Simulation summary

| Formula | Symmetry | Case | Functional | Remark | Surface energy [J/m2] |
|---|---|---|---|---|---|
| tetragonal CaIrSi₃ | I4mm | (103)-oriented surface | r²SCAN | - | 1.34 |
| TiMoSb3 | P-4c2 | (112) surface | r²SCAN | - | 0.96 |
| cubic BeS₃ | I4̄3m | (100)-oriented surface | r²SCAN | perhaps lowered by a distortion | 0.35 |
| tetragonal ZnCoS₂ | P4̄m2 | (100)-oriented surface | r²SCAN | - | 0.74 |
| monoclinic Pd₂Ga₂O₇ | P2/m | (105)-oriented surface | r²SCAN | perhaps lowered by a distortion | 1.19 |
| tetragonal ordered Ge₀.₇₅Si₀.₂₅S₂ | P4̄m2 | (118)-oriented surface | r2SCAN+rVV10 | - | 0.70 |
| rhombohedral CaScTaNbO₃N₃ | R3 | (101̄4)-oriented surface | r²SCAN | - | 1.49 |
| hexagonal LiCd₂ | P6₂22 | (112̄1)-oriented surface | r²SCAN | perhaps lowered by a distortion | 0.58 |
| orthorhombic Pb₂Se₁₁ | P2₁2₁2 | (501)-oriented surface | r2SCAN+rVV10 | - | 0.32 |
| cubic Sn₃As₃P | I2₁3 | (111)-oriented surface | r2SCAN+rVV10 | may be polar | 0.75 |
| monoclinic Cs₂TlSc(BO₃)₂ | P2₁ | (001)-oriented surface | r²SCAN | - | 0.10 |
| hexagonal Ti₆O₉(BO₃)N | P6̄ | (101̄0)-oriented surface | r²SCAN | - | 0.94 |
| Ti3V2Sn3 | P63/mcm | (10-12) surface | r²SCAN | - | 1.42 |
| hexagonal CsHf₃Sb₅ | P6/mmm | (0001)-oriented surface | r²SCAN | - | 0.14 |
| triclinic Y₄CoSc₃W₄O₂₄ | P1 | (010)-oriented surface | r2SCAN+rVV10 | - | 1.24 |
| SrPd2Al2 | I4/mmm | (103) surface | GGA-PBEsol | - | 0.95 |
| rhombohedral Li₃Pb₂Lu₃Te₈ | R3̄m | (0001)-oriented surface | r2SCAN+rVV10 | may be polar | 0.56 |
| tetragonal TaNi₂B₂ | I4/mmm | (112)-oriented surface | r²SCAN | - | 2.69 |
| GeF2 | P212121 | (012) surface | r2SCAN+D4 | - | 0.24 |
| tetragonal KAg₂SbS₄ | I4̄2m | (301)-oriented surface | r²SCAN | - | 0.25 |
| monoclinic ordered Hf₀.₅Zr₀.₅Cu | Cm | (010)-oriented surface | r²SCAN | - | 1.97 |
| SrLaAlO4 | I4mm | (100) surface | r²SCAN | - | 1.39 |
| tetragonal gallium monoxide (GaO) | I4/mmm | (213)-oriented surface | r²SCAN | - | 0.80 |
| rhombohedral Bi₂MnTiO₆ | R3 | (101̄4)-oriented surface | r2SCAN+U | - | 0.79 |
| Cs2GaSb2 | Pnma | (100) surface | r2SCAN+rVV10 | - | 0.29 |
| cubic AlTi₃N₄ | Pm3̄m | (100)-oriented surface | r²SCAN | - | 1.39 |
| orthorhombic potassium metavanadate (KVO₃) | Pbcm | (010)-oriented surface | r2SCAN+U | - | 0.33 |
| orthorhombic RhGa₆ | Ccce | (001)-oriented surface | GGA-PBEsol | - | 0.79 |
| NbTe3I | C2/c | (110) surface | r2SCAN+rVV10 | - | 0.17 |
| orthorhombic YNiSi₂ | Cmcm | (131)-oriented surface, NSP calculation | r²SCAN | - | 1.43 |
| rhombohedral NaPb₂LaSnSe₅ | R3m | (0001)-oriented surface | r²SCAN | - | 0.24 |
| hexagonal AlHf₄N₃ | P6₃/mmc | (101̄1)-oriented surface | r²SCAN | - | 2.13 |